NaCu2VS4 (P-42m) by HSE → calculated energy gap 1.96 eV
orthorhombic ZnSnN2 (Pna21), temperature: 300 by r2SCAN+rVV10 → LTC in the direction of easiest heat flow at room temperature from the phonon Boltzmann equation at the r2SCAN level 49.43 W/m-K, mean κ_lat at room temperature with no phonon–isotope scattering (r2SCAN phonon BTE) 56.81 W/m-K, four-phonon scattering fraction for heat-carrying modes at room temperature from the Boltzmann transport equation with r2SCAN 5.6 %, Λ at κ_cum/κL = 0.5 (r2SCAN phonon BTE, 300 K) 273.4 nm, a-axis lattice thermal conductivity at room temperature (r2SCAN, phonon BTE) 47.23 W/m-K, r2SCAN lattice thermal conductivity κL in the b direction at room temperature from the phonon Boltzmann equation 47.70 W/m-K
BaRe2Si2 (Fddd, orthorhombic) by r²SCAN (remark: the magnetic order is undecided) → maximum atomic magnetic moment μ_max 0.47 μB, μ0M 0.15 T, magnitude of the spin polarization at the Fermi level 39 %, magnetic energy difference ΔE = E_other − EFM (lowest-energy other order) 3 meV per magnetic atom
Tl2Ca2Pb2Mg3Ge4S16 (I-42d, tetragonal) by Boltzmann equation in r2SCAN → r2SCAN coherence fraction κC/(κP + κC) at room temperature 49 %, lattice thermal conductivity anisotropy ratio κ_max/κ_min at room temperature (BTE, r2SCAN) 1.08, 300 K lattice thermal conductivity (LTC) in the lowest-κ direction from r2SCAN Boltzmann transport calculations 0.55 W/m-K, mean relative phonon linewidth at room temperature (r2SCAN) 4.1 %, average κL at room temperature (BTE, r2SCAN) 0.56 W/m-K